Calculated properties

Task: estimate the HSEsol result for a sheet of As2Se2S (remark: doubtful: it includes the strain energy of another functional's geometry).
Answer: ΔE_mix vs. isostructural 2D As₂Se₃ and 2D As₂S₃ -4.620 meV per atom